DFT results

- Sr<sub>4</sub>Mo<sub>3</sub>O<sub>10</sub> [I4/mmm]: r²SCAN+rVV10 magnetic moment 0.00 μB per atom
- La<sub>3</sub>CSb [P6<sub>3</sub>/mmc]: r²SCAN magnetic moment 0.21 μB per atom
- Er<sub>2</sub>NCl<sub>2</sub> [P-3m1]: rev-vdW-DF2 (remark: 4f moments left out) magnetic moment 0.00 μB per atom
- CsAg<sub>2</sub>Te<sub>3</sub> [P2<sub>1</sub>/m]: r²SCAN+rVV10 magnetic moment 0.00 μB per atom